crystal; theory; remark; energy change on dissociation at 0 K [eV]
the gas-phase dissociation Sb(OH)(OiPr)2⁺ → Sb(OiPr)2⁺ + OH; ωB97M-V//ωB97X-D3(BJ); not checked against measurements; 1.62